When InMe3 adsorbed on 4H-SiC(0001), with one OH on each top Si atom (molecularly adsorbed at 1.02 per nm²) is calculated with r2SCAN+rVV10 (remark: an idealized termination), the shortest In_ads–O_surf bond distance is 2.61 Å and the largest Δd(In-C) on adsorption is 0.019 Å.
When the K_Ga defect in GaN (charge-state-specific ground-state geometry) is calculated with HSE06 hybrid DFT (remark: not checked against measurements), the ε(-1/-2) − E_VBM at ΔV/V = -1.5% (hydrostatic) is 1.636 eV, the ε(-1/-2) − E_VBM at ΔV/V = +1.5% (hydrostatic) is 1.612 eV, the thermodynamic transition level ε(-1/-2) relative to the valence band maximum under -2% biaxial strain in the (001) plane is 1.594 eV, the thermodynamic transition level ε(-1/-2) relative to the valence band maximum under +2% biaxial strain in the (001) plane is 1.488 eV, the Fermi level above E_V at which the stable charge state changes between -1 and -2, for the lowest-energy defect orientation at -1% strain under uniaxial stress along [100] is 1.593 eV and the Fermi level above E_V at which the stable charge state changes between -1 and -2, for the lowest-energy defect orientation at +1% strain under uniaxial stress along [100] is 1.594 eV.
When an O atom (bonded to 2 In and 2 Zn; 3.10 Å from the defect) (the lower in coupling of 2 such) at an O vacancy (charge 0; the missing O was bonded to 3 In and 1 Zn; nearest metals Zn at 1.6 Å, In at 2.0 Å, In at 2.2 Å, In at 2.4 Å and In at 3.6 Å) in amorphous In-Ga-Zn oxide (In:Ga:Zn = 5:1:3) is calculated with HSE06 on r2SCAN geometries (remark: such values missed their lab check; a learned potential made the glass; it may ionize in a larger cell), the C_Q (e²qQ/h) of ¹⁷O is -3.63 MHz.
When the gas-phase dissociative ionization e⁻ + C2F5CH=CH2 → C2F5⁺ + C2H3 + 2 e⁻ (parent molecule: 3,3,4,4,4-pentafluoro-1-butene) is calculated with r2SCAN-D4//ωB97X-D3(BJ), the thermodynamic threshold energy at 0 K is 13.47 eV.
We ran PBE0-D3(BJ) on gaseous ZrCl3(iPr-amd) (iPr-amd: N,N'-diisopropylacetamidinato) and found that its permanent dipole moment is 6.89 D, its HOMO energy level is -6.87 eV, its calculated HOMO-LUMO energy gap is 5.01 eV, its zero-point vibrational energy is 652.6 kJ/mol, its entropy at 298 K and standard pressure is 607 J/(mol K) and its harmonic IR peak position of the most intense band is 1564 cm⁻¹.
We ran HSE06 hybrid DFT on the Ruᵢ defect in rutile TiO₂ in P4₂/mnm, tetragonal (μ_i = μ_i(pure element) for every species) (remark: a lower state may be missing; a hybrid suits this metal reservoir poorly; not checked against measurements) and found that its formation energy E_f of the defect with charge +1 for a Fermi level at the top of the valence band is -0.17 eV.
We ran r2SCAN meta-GGA on P42/nmc-phase ZrO₂ with 6.25% La and 6.25% Ga cation substitution, compensated by vacancies on 3.12% of the O sites (fully relaxed Zr₂₈La₂Ga₂O₆₂ supercell, one special quasi-random structure) (remark: not checked against measurements; the tetragonal cell is distorted, and is tetragonal only on average) and found that its average ion-clamped dielectric constant ε_∞ is 4.92.
We ran r2SCAN+rVV10 on r2SCAN geometries on a single Cu impurity in porous organosilicate glass (SiCOH) with methyl groups numbering two-thirds of the Si atoms (lowest-energy site per supercell, averaged over supercells) (remark: not checked against measurements; the glass is a bond-switching model) and found that its (1+/1-) thermodynamic transition level above the valence band edge is 4.11 eV.
When Al at the bcc Mo Σ5 (210)[001] symmetric tilt GB (on a Mo site at a distance of 3.7 Å from the grain boundary plane, 1 solute atom per 0.89 nm² of boundary) is calculated with r2SCAN meta-GGA (remark: this method missed its lab check), the energy change on moving the solute from a substitutional site in bulk Mo to the segregation site is -0.15 eV.
We ran transition-state theory on PBEsol with r2SCAN+rVV10's prefactor on one adsorbed Cu atom at an A-type step (square, {100}-like step face) on Cu(111) (remark: the same calculation in r2SCAN+rVV10 missed its lab check on barriers; only a scale, as the barrier is under 3 kT) and found that its terrace diffusion hop rate per path at 25 °C is 1.6e+11 s⁻¹, its terrace diffusion hop rate per path at 100 °C is 2.7e+11 s⁻¹, its terrace diffusion hop rate per path at 250 °C is 4.7e+11 s⁻¹ and its terrace diffusion hop rate per path at 400 °C is 6.5e+11 s⁻¹.
We ran ωB97M-V//ωB97X-D3(BJ) on the gas-phase ion-pair formation e⁻ + AlH2(NHtBu) → AlH(NHtBu)⁺ + H⁻ + e⁻ (remark: not checked against measurements) and found that its thermodynamic threshold energy at 0 K is 8.99 eV.
We ran transition-state theory on r2SCAN+rVV10 on (cyclopentadienyl)tris(dimethylamido)hafnium adsorbed on a full inhibitor layer of benzaldehyde (bound by benzaldehyde → C7H5O* + ½ H2; 2.5 per nm²) on bare Ru(0001) slab (in-plane cell area 1.57 nm²) (remark: not checked against measurements; with estimated vibrations) and found that its molecular desorption activation energy from the local Arrhenius slope at 250 °C is 0.90 eV, its log10 of the frequency factor for molecular desorption in s⁻¹ at 250 °C is 19.1, its log10(k_des/s⁻¹) for molecular desorption at 150 °C is 8.3, its log10(k_des/s⁻¹) for molecular desorption at 250 °C is 10.4 and its log10(k_des/s⁻¹) for molecular desorption at 350 °C is 11.8.
When the Coᵢ-Al_Si associate in Si (charge-state-specific ground-state geometry) is calculated with HSE06 hybrid DFT, the relaxation volume in charge state 0 is 8.2 Å3, the dE_f/dε for biaxial strain in the (001) plane, tension positive, q = 0 is -63 meV/%, the strain sensitivity of the defect formation energy under [110] uniaxial tensile stress, signed minimum over orientations (q = 0) is -37 meV/% and the strain derivative of the defect formation energy for uniaxial stress along [110] (tensile strain positive), charge state 0, maximum over defect orientations is -22 meV/%.
When one H2O molecule in densified a-SiO₂ (lowest-energy site in one cell, centered 2.16 Å from the nearest atom of the pristine glass, shortest contact H–O 1.71 Å) is calculated with rev-vdW-DF2 on r2SCAN+rVV10 geometries (remark: not checked against measurements; the glass is a bond-switching model), the ΔE_sol (free gas → dissolved state, negative if exothermic) is -0.49 eV.
We ran DFT (PBEsol) on Gd-doped m-ZrO₂ (P21/c), 6.25 cat% Gd, with 1.56% compensating O vacancies (in-plane cell vectors of the polar phase's (111) plane scaled by +1% biaxial strain, own orientation of lowest energy, one special quasi-random Zr₃₀Gd₂O₆₃ cell) (remark: not checked against measurements) and found that its mean static dielectric constant at fixed strain is 21.8, its clamped static out-of-plane κ for a long axis about 55° and a 2-fold axis about 55° to the film normal, the normal lying in the obtuse angle is 22.7, its average ion-clamped dielectric constant ε_∞ is 5.42, its minimum principal static dielectric constant (clamped, constant strain) is 19.2, its intermediate principal clamped static permittivity ε^S is 22.4 and its largest eigenvalue of the static dielectric tensor at fixed strain is 23.7.
When Si on Sb's site in zinc-blende GaSb in F-43m (charge -1, no free-carrier scattering, 1e20 defects/cm³) is calculated with HSE06 (partly with r2SCAN force constants) + T-matrix and Boltzmann transport (remark: the same calculation in r2SCAN missed its lab check on dopants that give free carriers), the κ_L (300 K, defect mass perturbation only) is 31.2 W/(m·K).